Relaxed structures from a DFT study of these cases:
- an O vacancy near the interface of amorphous HfO2 on amorphous InGaZn4O7
- an O vacancy with added N near the interface of amorphous HfO2 on amorphous InGaZn4O7

They can include metastable forms and reference structures, such as a clean host or a free molecule. Learned potentials proposed many of the starting structures, and made any amorphous part.

A periodic cell (Ga11Hf40In11NO156Zn44, charge +3, net moment 2 μB), relaxed in HSE06:
263
Lattice="11 0 0 0 11 0 0 0 26.5684" pbc="T T T"
O 4.429 8.688 0.109
O 3.014 6.547 0.579
O 0.061 7.229 0.616
In 1.467 2.632 0.846
O 6.848 8.949 0.853
O 9.761 9.558 0.865
Zn 7.407 7.074 1.09
O 1.954 10.087 1.06
Zn 0.1 10.917 1.083
Zn 5.966 1.842 1.341
O 6.212 5.537 1.262
Zn 2.91 8.414 1.369
O 5.274 0.006 1.501
O 1.357 4.576 1.464
In 7.995 10.52 1.552
Zn 4.43 5.97 1.882
O 10.868 1.647 2.035
Zn 3.405 0.149 2.055
O 7.825 1.451 2.227
Zn 10.187 7.901 2.227
O 2.609 1.875 2.444
O 5.304 3.267 2.442
Zn 5.608 9.142 2.423
O 8.851 4.118 2.705
Zn 6.863 4.352 2.695
Ga 9.283 2.37 2.789
O 8.438 7.236 2.799
O 4.277 7.829 2.758
Zn 1.484 5.182 3.253
O 3.477 5.455 3.598
O 7.071 9.941 3.553
Zn 0.99 1.85 3.724
In 3.735 3.212 3.717
O 0.081 6.436 3.723
O 10.307 9.123 3.929
O 3.941 10.545 3.912
In 8.996 5.669 4.152
Zn 5.743 0.179 4.356
O 1.733 3.521 4.445
Ga 3.735 7.136 4.431
Zn 8.199 8.626 4.431
O 9.931 1.838 4.504
O 2.204 8.288 4.55
O 7.014 4.849 4.619
Zn 10.135 10.902 4.704
Ga 0.417 7.876 4.813
O 5.011 2.055 5.001
O 1.266 0.281 5.064
Ga 2.721 10.002 5.115
Zn 6.345 3.341 5.545
O 8.223 7.142 5.699
O 5.032 7.385 5.679
O 9.952 4.88 5.897
Zn 0.945 4.578 5.954
Zn 9.506 2.983 6.115
Zn 6.466 6.108 6.098
O 8.889 10.387 6.094
O 5.98 10.813 6.357
O 2.194 5.906 6.524
Ga 1.178 1.281 6.644
O 0.034 7.854 6.595
Zn 4.656 1.286 6.751
O 7.719 2.371 6.762
Zn 5.325 8.955 6.781
O 3.295 9.52 6.82
Ga 7.653 0.462 6.915
O 0.384 2.877 6.967
O 5.351 4.475 6.963
Zn 10.128 9.481 7.318
O 2.845 1.113 7.396
In 9.399 6.47 7.351
Zn 3.663 5.189 7.524
O 0.231 0.104 7.723
Zn 1.82 7.413 7.705
O 7.601 5.47 8.129
O 6.303 8.254 8.408
Ga 2.596 10.357 8.374
O 5.217 1.962 8.536
In 6.57 3.602 8.505
O 7.701 0.181 8.716
O 9.377 8.305 8.725
Zn 0.609 3.789 8.761
O 10.648 5.492 8.781
O 3.502 6.753 8.945
O 1.515 8.915 8.934
O 2.572 4.002 9.045
Zn 3.325 2.229 9.221
Ga 0.201 0.808 9.435
Zn 4.584 8.262 9.47
O 4.167 10.167 9.518
Zn 5.77 0.431 9.561
In 7.699 9.261 9.747
O 2.014 0.677 9.78
O 10.625 2.465 9.842
In 6.682 6.384 9.758
O 5.362 4.76 10.183
In 10.876 8.795 10.272
Zn 8.324 1.24 10.445
O 10.095 10.762 10.407
O 7.373 2.97 10.476
In 3.323 5.381 10.511
Ga 10.182 5.778 10.5
O 8.37 5.993 10.996
O 5.955 7.986 10.951
O 6.93 10.869 11.042
O 4.095 1.831 11.174
O 0.429 6.988 11.182
In 3.22 10.839 11.332
O 8.922 8.721 11.423
Zn 5.622 3.157 11.493
Zn 8.394 4.137 11.746
Zn 10.779 2.494 11.806
O 10.408 4.428 11.787
O 1.57 9.702 11.942
O 3.709 6.844 12.14
O 2.323 4.536 12.213
Zn 2.038 7.86 12.182
Zn 2.833 2.688 12.344
Zn 9.315 10.423 12.285
O 9.151 1.413 12.431
Zn 8.275 7.389 12.646
Ga 5.109 7.979 12.662
O 4.546 9.926 12.703
O 1.167 1.673 12.86
Zn 6.403 10.669 12.869
Zn 0.364 5.674 13.006
O 5.069 3.914 13.258
O 6.507 6.956 13.483
O 6.492 1.481 13.642
O 8.034 3.877 13.625
Zn 3.561 5.272 13.565
Zn 0.941 10.545 13.654
O 1.435 7.147 13.85
Ga 8.248 2.064 13.923
Zn 6.476 5.035 13.927
O 9.599 6.52 13.868
O 10.134 9.76 13.923
O 7.367 9.391 13.992
O 3.323 2.063 14.251
Zn 10.753 7.994 14.508
O 10.626 3.294 14.59
O 4.508 8.184 14.598
Zn 3.999 10.128 14.668
Hf 1.474 2.252 14.886
N 10.803 4.486 14.888
Hf 5.192 2.255 14.957
O 2.123 9.626 15.014
O 8.759 1.067 15.447
O 3.032 5.669 15.385
O 0.733 0.652 15.464
Hf 6.414 7.854 15.529
Hf 8.692 9.973 15.474
Hf 2.546 7.625 15.616
O 6.941 5.776 15.743
Hf 8.999 5.752 15.736
O 4.733 0.455 15.84
O 8.548 7.8 15.939
O 4.895 3.978 15.975
O 0.632 7.469 16.264
O 8.457 3.88 16.401
O 6.847 9.74 16.494
O 6.536 2.124 16.645
O 1.776 3.28 16.602
O 10.293 9.621 16.617
O 5.109 7.339 16.961
Hf 1.261 10.354 16.999
Hf 3.262 4.587 17.113
Hf 6.536 4.298 17.319
O 2.707 8.854 17.347
Hf 8.804 2.073 17.359
Hf 5.961 0.274 17.494
O 9.819 5.961 17.591
Hf 10.416 7.868 17.835
O 2.156 0.859 17.852
O 10.448 0.897 18.025
O 2.868 6.242 18.185
O 10.203 3.338 18.329
O 7.852 0.506 18.429
O 4.813 4.202 18.437
Hf 0.981 2.331 18.464
O 7.362 5.69 18.525
Hf 4.141 7.96 18.51
O 4.902 9.945 18.666
O 7.666 3.159 18.755
O 8.795 8.76 18.789
O 0.372 9.552 18.794
O 2.333 3.843 19.069
O 5.288 1.553 19.215
Hf 9.002 4.811 19.224
O 0.567 7.164 19.476
Hf 9.566 10.621 19.483
O 5.713 7.599 19.851
Hf 4.201 3.239 20.107
Hf 1.856 5.679 20.058
Hf 7.711 7.911 20.266
O 2.529 10.401 20.307
O 3.035 7.612 20.408
Hf 4.484 10.961 20.383
O 0.896 1.984 20.453
Hf 7.228 2.038 20.535
O 9.149 1.356 20.581
O 10.948 4.702 20.565
O 8.979 6.46 20.606
Hf 1.232 8.85 20.55
O 5.91 3.556 21.011
O 8.532 3.862 21.087
O 3.537 4.956 21.104
O 10.955 10.444 21.073
O 6.373 0.309 21.167
O 3.525 1.595 21.221
O 8.529 9.607 21.157
Hf 10.321 2.776 21.494
Hf 4.812 7.517 21.719
Hf 1.752 0.624 21.858
O 4.735 9.556 21.87
O 10.809 7.987 22.134
Hf 10.226 5.904 22.194
O 1.419 6.064 22.181
O 6.827 8.119 22.166
O 1.784 9.523 22.537
O 5.8 5.965 22.622
O 7.393 2.273 22.676
O 10.983 1.284 22.831
Hf 6.87 4.243 22.752
Hf 6.594 10.137 22.798
Hf 9.912 9.909 22.854
O 1.925 3.304 23.037
O 10.413 4.006 23.127
Hf 3.129 4.794 23.126
O 8.397 5.738 23.201
O 3.543 7.229 23.268
Hf 1.48 7.756 23.5
O 8.338 10.994 23.495
O 4.739 3.604 23.588
O 2.361 0.837 23.855
O 8.801 8.498 23.939
O 5.741 0.499 24.149
Hf 7.205 7.151 24.133
Hf 0.66 2.467 24.466
O 5.962 8.841 24.47
Hf 7.72 1.622 24.644
O 0.021 6.766 24.617
O 0.052 9.617 24.602
Hf 4.151 1.986 24.745
O 7.444 3.831 24.771
O 2.521 5.73 24.842
O 9.58 2.135 24.94
Zn 9.362 4.189 24.887
O 5.686 6.195 25.242
O 2.315 8.51 25.188
Hf 4.001 7.238 25.395
Hf 2.007 10.497 25.416
O 2.57 2.858 25.638
O 0.152 4.08 25.743
Hf 9.922 8.175 25.684
O 3.822 0.209 25.856
O 8.321 6.96 25.902
Hf 5.635 10.207 26.044
O 0.79 1 26.086
O 5.54 2.557 26.096
Zn 6.092 4.469 26.124
O 7.377 0.338 26.225
Hf 1.157 5.742 26.384

A periodic cell (Ga11Hf40In11NO156Zn44, charge +2, net moment 1 μB), relaxed in HSE06:
263
Lattice="11 0 0 0 11 0 0 0 26.5684" pbc="T T T"
O 4.432 8.676 0.111
O 3.012 6.542 0.586
O 0.056 7.216 0.613
In 1.456 2.624 0.845
O 6.846 8.943 0.855
O 9.76 9.549 0.861
Zn 7.408 7.067 1.094
O 1.953 10.078 1.058
Zn 0.1 10.907 1.083
Zn 5.96 1.837 1.349
O 6.211 5.529 1.266
Zn 2.913 8.409 1.372
O 5.269 0 1.495
O 1.355 4.57 1.465
In 7.996 10.513 1.555
Zn 4.432 5.969 1.888
O 10.863 1.641 2.036
Zn 3.4 0.147 2.052
O 7.826 1.448 2.222
Zn 10.184 7.894 2.229
O 2.605 1.873 2.444
Zn 5.61 9.139 2.428
O 5.303 3.263 2.451
O 8.846 4.115 2.72
Zn 6.858 4.352 2.71
Ga 9.28 2.366 2.799
O 8.435 7.238 2.802
O 4.279 7.826 2.765
Zn 1.48 5.182 3.254
O 3.475 5.455 3.602
O 7.068 9.944 3.552
Zn 0.987 1.852 3.727
In 3.731 3.212 3.722
O 0.082 6.439 3.719
O 10.319 9.126 3.92
O 3.938 10.547 3.906
In 8.986 5.679 4.164
Zn 5.737 0.18 4.359
O 1.73 3.526 4.446
Ga 3.739 7.133 4.443
O 9.935 1.837 4.51
Zn 8.208 8.657 4.468
O 7.004 4.854 4.631
O 2.209 8.29 4.553
Zn 10.149 10.899 4.716
Ga 0.421 7.877 4.813
O 5.005 2.058 5.004
O 1.267 0.282 5.067
Ga 2.725 10.005 5.12
Zn 6.342 3.341 5.562
O 8.227 7.148 5.703
O 5.04 7.382 5.684
O 9.95 4.887 5.898
Zn 0.945 4.591 5.964
Zn 9.508 2.99 6.126
Zn 6.473 6.104 6.134
O 8.871 10.351 6.066
O 5.974 10.816 6.349
O 2.194 5.918 6.535
Ga 1.167 1.29 6.649
O 0.031 7.856 6.589
O 7.722 2.362 6.747
Zn 4.648 1.289 6.753
Zn 5.325 8.953 6.792
O 3.312 9.53 6.818
Ga 7.656 0.452 6.902
O 0.393 2.898 6.967
O 5.333 4.466 6.973
Zn 10.13 9.484 7.332
O 2.835 1.109 7.389
In 9.401 6.484 7.367
Zn 3.649 5.189 7.552
O 0.155 0.152 7.699
Zn 1.799 7.417 7.732
O 7.578 5.485 8.101
O 6.298 8.26 8.416
Ga 2.608 10.363 8.378
O 5.196 1.97 8.535
In 6.549 3.612 8.529
O 7.691 0.175 8.697
O 9.374 8.314 8.724
Zn 0.608 3.791 8.781
O 10.646 5.49 8.779
O 1.47 8.962 8.895
O 3.483 6.775 8.965
O 2.579 4.017 9.061
Zn 3.315 2.237 9.246
Ga 0.172 0.807 9.431
Zn 5.771 0.439 9.54
Zn 4.59 8.27 9.494
O 4.157 10.174 9.53
O 1.998 0.689 9.764
O 10.628 2.471 9.846
In 6.699 6.4 9.758
In 7.713 9.279 9.756
O 5.37 4.779 10.178
In 10.876 8.851 10.323
O 10.044 10.796 10.416
Zn 8.342 1.231 10.481
O 7.372 2.973 10.472
In 3.332 5.401 10.535
Ga 10.233 5.787 10.519
O 8.394 5.989 10.975
O 5.97 7.995 10.961
O 6.902 10.895 11.022
O 0.475 7.014 11.12
O 4.097 1.844 11.201
In 3.194 10.858 11.339
O 8.944 8.702 11.412
Zn 5.648 3.17 11.529
Zn 8.421 4.13 11.738
Zn 10.76 2.432 11.826
O 10.43 4.401 11.761
O 1.571 9.693 11.918
O 2.306 4.565 12.222
O 3.743 6.875 12.163
Zn 2.026 7.844 12.153
Zn 2.837 2.708 12.377
Zn 9.105 10.378 12.424
O 9.107 1.429 12.453
Zn 8.332 7.33 12.609
Ga 5.134 8.033 12.681
O 4.553 9.963 12.723
O 1.21 1.623 12.837
Zn 6.335 10.878 12.86
Zn 0.419 5.503 13.104
O 5.065 4.012 13.234
O 6.566 7.076 13.528
O 6.495 1.663 13.65
O 8.023 4.006 13.623
Zn 3.55 5.298 13.584
Zn 0.949 10.689 13.642
O 9.68 6.478 13.808
O 1.45 7.121 13.819
O 7.578 9.716 13.779
Zn 6.465 5.116 13.92
O 10.231 9.79 13.938
Ga 8.331 2.185 13.995
O 3.23 2.359 14.323
O 10.3 2.994 14.439
Zn 10.759 7.999 14.429
O 4.534 8.202 14.651
Zn 3.985 10.129 14.685
N 10.766 4.203 14.803
Hf 1.296 2.521 14.865
Hf 5.137 2.335 14.958
O 2.091 9.678 14.995
O 3.027 5.697 15.41
Hf 8.712 9.972 15.439
O 8.698 1.05 15.503
O 0.791 0.831 15.554
Hf 9.094 5.625 15.635
Hf 2.499 7.645 15.56
Hf 6.424 7.79 15.615
O 4.707 0.5 15.794
O 7.012 5.756 15.757
O 8.56 7.812 15.817
O 4.934 4.069 15.974
O 0.607 7.409 16.211
O 8.449 3.827 16.393
O 6.808 9.723 16.396
O 10.326 9.623 16.61
O 6.47 2.151 16.671
O 1.809 3.29 16.69
O 5.166 7.243 17.04
Hf 1.257 10.417 16.966
Hf 3.283 4.604 17.125
Hf 6.558 4.314 17.326
O 2.696 8.835 17.307
Hf 5.953 0.284 17.443
Hf 8.818 2.048 17.372
O 9.787 5.945 17.538
Hf 10.429 7.853 17.786
O 2.182 0.823 17.962
O 10.464 0.882 18.046
O 2.873 6.228 18.229
O 10.214 3.326 18.339
O 7.844 0.468 18.398
O 4.826 4.173 18.441
Hf 1.01 2.321 18.464
Hf 4.114 7.953 18.503
O 7.365 5.692 18.592
O 4.898 9.944 18.625
O 7.68 3.149 18.759
O 8.785 8.717 18.751
O 0.367 9.528 18.787
O 2.346 3.833 19.125
O 5.298 1.541 19.215
Hf 9.026 4.804 19.225
O 0.565 7.136 19.454
Hf 9.564 10.583 19.461
O 5.695 7.603 19.848
Hf 4.203 3.225 20.107
Hf 1.863 5.664 20.073
Hf 7.71 7.866 20.233
O 2.538 10.364 20.319
O 3.027 7.609 20.414
Hf 4.488 10.943 20.357
O 0.902 1.976 20.469
Hf 7.227 2.023 20.522
Hf 1.22 8.829 20.533
O 9.143 1.325 20.564
O 10.949 4.687 20.576
O 8.993 6.441 20.627
O 5.913 3.534 21.023
O 8.536 3.841 21.087
O 3.568 4.966 21.116
O 8.544 9.562 21.128
O 10.955 10.427 21.063
O 6.377 0.286 21.156
O 3.532 1.569 21.216
Hf 10.315 2.744 21.484
Hf 4.814 7.499 21.711
Hf 1.756 0.604 21.845
O 4.734 9.539 21.863
O 10.818 7.962 22.128
Hf 10.234 5.877 22.204
O 1.427 6.043 22.194
O 6.83 8.1 22.154
O 1.769 9.512 22.545
O 5.812 5.95 22.63
O 7.408 2.248 22.672
O 10.988 1.266 22.828
Hf 6.869 4.213 22.759
Hf 9.915 9.876 22.835
Hf 6.583 10.117 22.785
O 1.959 3.3 23.052
O 10.43 3.972 23.127
Hf 3.156 4.792 23.13
O 8.407 5.697 23.224
O 3.549 7.216 23.271
Hf 1.486 7.744 23.495
O 8.34 10.959 23.48
O 4.76 3.589 23.595
O 2.357 0.828 23.852
O 8.81 8.463 23.925
O 5.746 0.483 24.147
Hf 7.204 7.131 24.12
Hf 0.669 2.457 24.454
O 5.962 8.822 24.469
Hf 7.738 1.589 24.632
O 0.027 6.75 24.616
O 0.044 9.601 24.601
Hf 4.146 1.974 24.746
O 7.441 3.791 24.782
O 9.59 2.111 24.935
Zn 9.362 4.166 24.879
O 2.534 5.714 24.852
O 5.686 6.176 25.242
O 2.315 8.497 25.189
Hf 4.005 7.228 25.398
Hf 1.999 10.485 25.404
O 2.567 2.841 25.644
O 0.152 4.067 25.744
Hf 9.92 8.159 25.68
O 3.82 0.189 25.844
O 8.314 6.954 25.902
Hf 5.636 10.195 26.041
O 0.79 0.986 26.085
O 5.509 2.549 26.114
Zn 6.089 4.451 26.128
O 7.38 0.323 26.221
Hf 1.158 5.731 26.382

A periodic cell (Ga11Hf40In11NO156Zn44, charge +1), relaxed in HSE06:
263
Lattice="11 0 0 0 11 0 0 0 26.5684" pbc="T T T"
O 4.433 8.666 0.109
O 3.007 6.54 0.591
O 0.052 7.206 0.609
In 1.453 2.618 0.84
O 6.846 8.934 0.853
O 9.759 9.542 0.857
Zn 7.407 7.058 1.093
O 1.952 10.073 1.058
Zn 0.098 10.9 1.081
Zn 5.962 1.826 1.341
O 6.207 5.52 1.266
Zn 2.915 8.408 1.374
O 1.356 4.564 1.466
O 5.266 10.992 1.486
In 7.995 10.505 1.553
Zn 4.433 5.973 1.892
Zn 3.4 0.147 2.047
O 10.863 1.636 2.034
O 7.83 1.443 2.219
Zn 10.184 7.892 2.227
O 2.603 1.872 2.443
O 5.305 3.249 2.448
Zn 5.609 9.136 2.426
O 8.844 4.113 2.721
Zn 6.855 4.345 2.713
Ga 9.281 2.365 2.8
O 8.436 7.237 2.795
O 4.278 7.825 2.772
Zn 1.481 5.183 3.255
O 7.066 9.945 3.548
O 3.479 5.455 3.603
Zn 0.988 1.856 3.73
In 3.732 3.211 3.724
O 0.088 6.451 3.707
O 10.322 9.137 3.912
O 3.938 10.556 3.901
In 8.98 5.687 4.162
Zn 5.738 0.182 4.363
O 1.732 3.53 4.447
O 9.943 1.843 4.511
Ga 3.737 7.131 4.457
Zn 8.214 8.68 4.489
O 7.001 4.857 4.63
O 2.214 8.302 4.555
Zn 10.157 10.905 4.728
Ga 0.424 7.887 4.805
O 5.005 2.062 5.006
O 1.268 0.29 5.076
Ga 2.732 10.017 5.124
Zn 6.347 3.343 5.569
O 8.227 7.156 5.695
O 5.05 7.385 5.686
O 9.954 4.901 5.886
Zn 0.95 4.61 5.973
Zn 9.517 3.004 6.132
Zn 6.476 6.102 6.15
O 8.866 10.345 6.061
O 5.981 10.823 6.345
O 2.211 5.945 6.508
O 0.03 7.869 6.578
Ga 1.162 1.311 6.657
O 7.732 2.367 6.736
Zn 4.655 1.296 6.761
Zn 5.332 8.957 6.801
O 3.34 9.547 6.813
Ga 7.662 0.459 6.907
O 0.401 2.927 6.973
O 5.322 4.461 6.968
Zn 10.158 9.507 7.343
O 2.834 1.113 7.38
In 9.399 6.505 7.366
Zn 3.639 5.189 7.553
O 0.096 0.224 7.695
Zn 1.81 7.436 7.723
O 7.556 5.51 8.074
O 6.295 8.279 8.431
Ga 2.631 10.385 8.377
O 5.192 1.981 8.538
In 6.535 3.633 8.543
O 7.674 0.199 8.702
O 9.368 8.333 8.707
Zn 0.601 3.805 8.812
O 10.628 5.495 8.764
O 1.445 9.014 8.824
O 2.586 4.031 9.028
O 3.476 6.796 8.964
Zn 3.315 2.255 9.267
Ga 0.17 0.846 9.444
Zn 4.588 8.286 9.523
O 4.149 10.185 9.549
Zn 5.753 0.466 9.581
O 2 0.705 9.756
In 6.701 6.426 9.755
In 7.721 9.309 9.752
O 10.661 2.5 9.913
O 5.375 4.797 10.16
In 10.89 8.893 10.308
O 10.031 10.807 10.383
Zn 8.341 1.252 10.502
O 7.379 3.001 10.476
In 3.334 5.41 10.528
Ga 10.25 5.83 10.515
O 8.394 6.021 10.953
O 0.513 7.059 11.014
O 5.959 8 10.982
O 6.896 10.904 11.036
O 4.122 1.841 11.198
O 8.942 8.72 11.401
In 3.161 10.876 11.365
Zn 5.666 3.189 11.537
Zn 8.447 4.172 11.745
O 10.439 4.455 11.734
Zn 10.772 2.466 11.936
O 1.555 9.664 11.884
Zn 1.991 7.801 12.132
O 2.356 4.532 12.173
O 3.733 6.88 12.177
O 9.085 1.391 12.433
Zn 2.871 2.69 12.416
Zn 9.093 10.377 12.424
Zn 8.286 7.363 12.595
Ga 5.113 8.045 12.707
O 4.547 9.984 12.734
O 1.288 1.532 12.832
Zn 6.344 10.899 12.885
O 5.09 4.016 13.234
Zn 0.337 5.397 13.258
O 6.542 7.078 13.547
O 8.04 4.037 13.631
Zn 3.537 5.269 13.574
Zn 0.947 10.687 13.627
O 6.53 1.677 13.686
O 9.592 6.521 13.803
O 1.399 7.114 13.804
O 7.559 9.678 13.793
O 10.225 9.806 13.94
Ga 8.417 2.219 14.003
Zn 6.474 5.123 13.952
O 10.344 2.949 14.112
O 3.216 2.464 14.373
Zn 10.711 7.996 14.408
O 4.529 8.215 14.676
Zn 3.988 10.136 14.697
N 10.85 4.18 14.791
Hf 1.234 2.546 14.885
Hf 5.144 2.359 14.961
O 2.078 9.708 14.98
O 3.031 5.713 15.402
Hf 8.712 9.992 15.439
O 8.707 1.063 15.526
Hf 2.48 7.656 15.503
O 0.745 0.863 15.635
Hf 9.193 5.494 15.589
Hf 6.482 7.785 15.622
O 4.69 0.521 15.793
O 7.093 5.761 15.766
O 8.602 7.861 15.9
O 4.979 4.119 15.959
O 0.598 7.444 16.201
O 8.44 3.768 16.365
O 6.808 9.749 16.401
O 10.311 9.663 16.625
O 6.44 2.159 16.695
O 1.857 3.272 16.726
Hf 1.252 10.405 16.96
Hf 3.304 4.604 17.103
O 5.232 7.232 17.056
Hf 6.583 4.339 17.326
O 2.718 8.815 17.27
Hf 5.935 0.29 17.437
Hf 8.823 2.031 17.392
O 9.794 5.908 17.513
Hf 10.359 7.853 17.73
O 2.177 0.785 17.999
O 10.449 0.875 18.1
O 2.893 6.209 18.236
O 10.222 3.317 18.344
O 7.821 0.485 18.438
O 4.838 4.158 18.43
Hf 1.023 2.309 18.454
Hf 4.12 7.936 18.474
O 7.385 5.711 18.627
O 4.892 9.936 18.625
O 7.691 3.166 18.761
O 8.757 8.721 18.772
O 0.348 9.493 18.774
O 5.287 1.534 19.223
O 2.349 3.821 19.152
Hf 9.053 4.805 19.23
O 0.547 7.107 19.436
Hf 9.551 10.572 19.468
O 5.681 7.579 19.849
Hf 4.201 3.219 20.097
Hf 1.863 5.661 20.062
Hf 7.694 7.83 20.228
O 2.527 10.342 20.325
O 3.012 7.602 20.408
Hf 4.478 10.926 20.356
O 0.895 1.963 20.473
Hf 7.22 2.008 20.504
Hf 1.201 8.802 20.512
O 9.132 1.31 20.588
O 10.944 4.671 20.586
O 9.004 6.433 20.639
O 5.914 3.523 21.017
O 8.53 3.833 21.096
O 3.581 4.976 21.119
O 10.941 10.405 21.056
O 6.364 0.28 21.158
O 3.523 1.557 21.213
O 8.51 9.547 21.158
Hf 10.311 2.728 21.485
Hf 4.802 7.471 21.702
Hf 1.749 0.59 21.832
O 4.739 9.514 21.854
O 10.813 7.949 22.125
Hf 10.241 5.864 22.208
O 1.427 6.034 22.195
O 6.818 8.063 22.152
O 1.753 9.505 22.549
O 5.805 5.925 22.644
O 7.4 2.231 22.671
Hf 6.892 4.2 22.736
O 10.984 1.249 22.83
Hf 9.911 9.863 22.832
Hf 6.603 10.088 22.762
O 1.954 3.296 23.053
O 10.428 3.953 23.135
Hf 3.162 4.78 23.127
O 8.41 5.688 23.221
O 3.543 7.207 23.275
Hf 1.484 7.739 23.487
O 8.342 10.947 23.488
O 4.751 3.566 23.59
O 2.354 0.819 23.846
O 8.801 8.448 23.924
O 5.749 0.462 24.141
Hf 7.195 7.11 24.118
Hf 0.668 2.446 24.448
O 5.967 8.807 24.465
Hf 7.728 1.578 24.625
O 0.027 6.737 24.613
O 0.036 9.589 24.605
Hf 4.145 1.956 24.733
O 7.44 3.786 24.774
O 9.583 2.1 24.938
Zn 9.36 4.147 24.884
O 2.542 5.694 24.86
O 2.308 8.484 25.19
O 5.679 6.167 25.251
Hf 3.999 7.218 25.398
Hf 1.993 10.475 25.395
O 2.569 2.822 25.642
O 0.154 4.053 25.75
Hf 9.915 8.144 25.675
O 3.817 0.168 25.834
O 8.311 6.936 25.901
Hf 5.638 10.183 26.028
O 0.787 0.975 26.082
O 5.512 2.534 26.104
Zn 6.084 4.438 26.12
O 7.375 0.315 26.223
Hf 1.158 5.723 26.381
